crystal	symmetry	case	method	remark	result
β-Ga2O3	C2/m	Be on Ga's site next to Ti on Ga's site, charge +1, spin 1/2, on the Ga site with 4 O at a mean 1.84 Å and the Ga site with 6 O at a mean 2.00 Å, about Cs symmetry, nucleus: Ti with 6 O at 1.87 to 2.10 Å, part of the defect, 3.51 Å from the atom with the most spin	HSE06 hybrid DFT	transition-metal guests' couplings missed their lab check	isotropic ⁴⁷Ti hyperfine coupling a 0.04 MHz; axial ⁴⁷Ti hyperfine coupling b (A∥ = a + 2b) -0.10 MHz
I/CoSi2(111) (Si-Co-Si trilayer termination) at 8.2 I nm⁻², from the clean surface	-	removal of one surface atom as SiI4(g), in-plane supercell area: 1.10 nm2	r2SCAN+rVV10	not checked against measurements; an upper bound	removal energy (at the easiest site found, with any ligands taken from the surface) 3.87 eV
SiHCl3* dissociation to SiCl3* + H* over Br-precovered (8.8 nm⁻²), Si-terminated C54-TiSi2(111)	-	periodic surface cell of 1.36 square nanometres	rev-vdW-DF2	this method missed its lab check on clean surfaces' barriers; the surface itself rearranges; the layer has a lower arrangement that the search missed; the search may have missed a lower arrangement of the layer; may include a further rebuilding of the surface; the layer is metastable	activation barrier from the adsorbed reactant 1.59 eV
clean Cu(110) + 11.2 N/nm²	-	recoil ejection of N from the surface, individual trajectory of nitrogen recoiling perpendicularly outward from the very top of the slab, initial kinetic energy 6.331 eV, 4 N–Cu bonds to the surface, 0 K, 0.72 nm² cell	r2SCAN molecular dynamics	-	force pulling the N back (at 82.36 fs) 0.09 eV/Å
Mo(110) (clean surface)	-	O atom (bonded to C and Hf) of intact adsorbed Hf(OEt)4, coverage = 0.65/nm2	RPBE ΔSCF on r2SCAN+rVV10 geometries	not checked against measurements	core-level O 1s binding-energy shift (relative to O bonded to C and Hf in gaseous Hf(OEt)4, a mean over 4 such atoms, after adding the adsorbate-free surface's work function) -0.69 eV
layered hexagonal GaN alloyed with Ca and Ge (4.17% and 4.17% of the cation sublattice, respectively), flat layers imposed	-	cell and ions relaxed to zero stress, single Ga44Ca2Ge2N48 SQS cell	r2SCAN+rVV10	-	effective coordination number of N 3.6; mean bond length of N 1.951 Å
amorphous indium-zinc oxide (5:1 In:Zn)	-	In atom (neighbours O at 2.07, 2.10, 2.34 and 2.52 Å; H at 1.80 Å; nearest metal In at 3.25 Å; 1.8 Å from the defect) at an O vacancy holding two H (charge 0; as two H on metals; the missing O was bonded to 2 In and 1 Zn; nearest metals Zn at 2.0 Å, In at 2.2 Å, In at 2.5 Å, Zn at 2.7 Å and In at 3.5 Å)	HSE06 ΔSCF on r2SCAN geometries	not checked against measurements; a learned potential made the glass; includes a lasting rearrangement of the glass	core-level In 3d binding-energy shift (relative to its element's mean in the defect-free film) 0.12 eV
Ga1 In1 O4 Zn1	P2/m	complex formed by a Ga vacancy and a Zn-on-Ga antisite defect, cation-ordered structure, total magnetic moment 0 μB for q = -2 and 1 μB for q = -3, metastable configuration at q = -2	DD-r2SCAN	one charge is never the lowest (negative U); may be a broken-symmetry spin state; the pair isn't bound at some charges	transition level above valence band (-2/-3) 2.20 eV; transition level below conduction band (-2/-3) 1.89 eV
ferroelectric orthorhombic HfO2	-	complex formed by Y substituting for Hf and La substituting for Hf, charge -1, spin 1/2, about C1 symmetry, nucleus: La with 8 O at 2.29 to 3.08 Å, part of the defect, 2.29 Å from the atom with the most spin	HSE06 hybrid DFT	this charge is never the stable one; the electron may be partly the host's own; the isotropic part lacks core polarization	principal ¹³⁹La hyperfine value (smallest in size) 92.1 MHz; principal ¹³⁹La hyperfine value (middle in size) 92.6 MHz; principal ¹³⁹La hyperfine value (largest in size) 259 MHz
ZrF2 adsorbed at the Si-terminated ZrSi2(021) surface, indexed with c < a < b	-	-	RPBE//rev-vdW-DF2	the same calculation in rev-vdW-DF2 missed its lab check	formation energy (against Zr(s), HF(g) and H2(g)) -4.08 eV
Si on Hf's site near the interface of HfO2 on Si(001)	-	amorphous HfO2 side, 6.2 Å from Si/HfO2 interface 1 at the upper Si(001) face, site coordinated to 6 O	r2SCAN meta-GGA	one site in one model; shallow levels aren't counted	stable charge across the gap of Si 0.00 e
wurtzite GaN	P63mc	B on Ga's site next to Mn on Ga's site, charge +2, Cs symmetry, local vibrational mode: the 4th highest of 8 found about its light atoms, mostly of atoms other than the defect's B, in a phonon gap	r2SCAN meta-GGA	-	share of the mode's kinetic energy (on an N 1.53 Å from the defect's B, the highest in share of 3 such) 0.48; share of the mode's kinetic energy (on an N 1.53 Å from the defect's B, the 2nd highest in share of 3 such) 0.23; share of the mode's kinetic energy (on a nearby N) 0.06; share of the mode's kinetic energy (on an N 1.53 Å from the defect's B, the 3rd highest in share of 3 such) 0.02
ZrCp(NMe2)3 adsorbed on hydroxylated rutile SnO2(110), with 4.7 terminal OH and 4.7 bridging OH per nm²	-	coverage 0.78 per nm², reacted: ZrC11H24N3 (with H from the surface, on O)	rev-vdW-DF2//r2SCAN+rVV10	not checked against measurements; depends on the slab's thickness; other products may be lower	reactive adsorption energy from the gas (negative if exothermic) -1.34 eV
Al1 Sc1	Pm-3m	vacancy-mediated migration of In, from substitutional In on the Sc sublattice plus an Sc vacancy, the most stable pair having In on an Al site	r2SCAN meta-GGA	not checked against measurements; the host rearranges differently round the pair and the lone vacancy	solute-vacancy binding energy (positive if they attract) 0.33 eV
germanium dangling bond with three silicon neighbors near the interface between SiO2 and relaxed Si0.75Ge0.25(001)	-	0.5 Å into the Si0.75Ge0.25 from interface 2, total charge 0, reaction: Ge• + H2 → Ge-H + H	HISS	one path at one site in one model; the same calculation in HSE06 missed its lab check	reaction energy from separated reactants to separated products 1.16 eV
amorphous In-Ga-Zn oxide (In:Ga:Zn = 1:3:2)	-	Zn atom (bonded to 4 O at 1.88 to 2.04 Å), defect-free, quenched sample 8	LAK on r2SCAN geometries	such values missed their lab check; a learned potential made the glass	quadrupole coupling C_Q of ⁶⁷Zn -24.6 MHz